Calculated properties

monoclinic HfO2 in P21/c, nearest-neighbor C(O)–W(Hf) pair, charge +1, spin 1/2, on the O site with 4 Hf at a mean 2.20 Å, about C1 symmetry, nucleus: Hf with 6 O at 2.02 to 2.29 Å and 1 C at 2.33 Å, 2.33 Å from the atom with the most spin by DD-PBE0 on HSE06 geometries (remark: hardly checked against measurements for such a metal; this charge is never the stable one; the isotropic part lacks core polarization) -> A_iso(¹⁷⁷Hf) 20.7 MHz, dipolar ¹⁷⁷Hf hyperfine coupling constant T (A∥ = a_iso + 2T) 3.45 MHz
Hf1 O4 Zr1 in Pc, nearest-neighbor La(Zr)–Y(Zr) pair, polar orthorhombic phase, Hf and Zr in alternate (001) planes, charge -1, spin 1/2, about C1 symmetry, nucleus: Hf with 7 O at 2.03 to 2.29 Å, 4.04 Å from the atom with the most spin by DD-PBE0 on HSE06 geometries (remark: this charge is never the stable one; the isotropic part lacks core polarization) -> A_iso(¹⁷⁷Hf) 18.3 MHz, dipolar ¹⁷⁷Hf hyperfine coupling constant T (A∥ = a_iso + 2T) 4.83 MHz